Calculated properties

Si(100)-(2×1) with a monolayer of hydrogen (one H on every dimerized Si), reaction Si-H* + GeBr4 → Si-GeBr3* + HBr (ligand exchange on a hydrogen-ended surface), 1.18 nm² cell
functional: r²SCAN+rVV10
length of the new Ge-Si bond in the product: 2.39 Å